Calculated properties

clean Cu(111) surface after addition of 6.1 N/nm², recoil ejection of N from the surface, individual trajectory of nitrogen recoiling perpendicularly outward from 0.16 Å below the slab's highest atom, initial kinetic energy 6.124 eV, 4 N–Cu bonds to the surface, 0 K, 0.66 nm² cell; r2SCAN molecular dynamics; instantaneous restoring force experienced by N at time 86.74 fs: 0.16 eV/Å; instantaneous restoring force experienced by N at time 109.2 fs: 0.05 eV/Å
bare TiN(111), ending in Ti, recoil ejection of N from the surface, kick along the outward normal to the N atom, which has 6 N-Ti bonds to the surface and lies 1.14 Å below the highest atom, 0.93 nm² cell at 0 K, one trajectory after a recoil of 9.892 eV; r2SCAN molecular dynamics; instantaneous restoring force experienced by N at time 4.73 fs: 4.34 eV/Å; instantaneous restoring force experienced by N at time 10.02 fs: 0.43 eV/Å; instantaneous restoring force experienced by N at time 14.6 fs: -2.40 eV/Å; instantaneous restoring force experienced by N at time 19.8 fs: 1.65 eV/Å; instantaneous restoring force experienced by N at time 24.27 fs: 4.61 eV/Å; instantaneous restoring force experienced by N at time 30.63 fs: 4.08 eV/Å
monolayer hexagonal BN (h-BN), freestanding, recoil ejection of N from the surface, one run with a 21.58 eV kick on the outermost N, 3-fold N-B bonded to the surface, 50° from the outward normal at a random open azimuth, 4.06 nm² surface cell at 0 K; r2SCAN molecular dynamics; instantaneous restoring force experienced by N at time 5.01 fs: -0.56 eV/Å; instantaneous restoring force experienced by N at time 9.82 fs: 3.42 eV/Å; instantaneous restoring force experienced by N at time 14.78 fs: 3.24 eV/Å; instantaneous restoring force experienced by N at time 20.58 fs: 3.79 eV/Å; instantaneous restoring force experienced by N at time 27.78 fs: 3.26 eV/Å; instantaneous restoring force experienced by N at time 37.45 fs: 1.56 eV/Å
clean Mo(110) surface after addition of 1.2 N/nm², recoil ejection of N from the surface, outward normal impulse on an outermost nitrogen atom bound to the surface via 4 molybdenum neighbors, recoil energy 6.955 eV, one trajectory in a 0.84 nm² simulation cell at 0 K; r2SCAN molecular dynamics; instantaneous restoring force experienced by N at time 5.74 fs: 5.46 eV/Å; instantaneous restoring force experienced by N at time 13.21 fs: 4.43 eV/Å; instantaneous restoring force experienced by N at time 25.07 fs: 1.38 eV/Å; instantaneous restoring force experienced by N at time 41.5 fs: 0.50 eV/Å; instantaneous restoring force experienced by N at time 61.15 fs: 0.20 eV/Å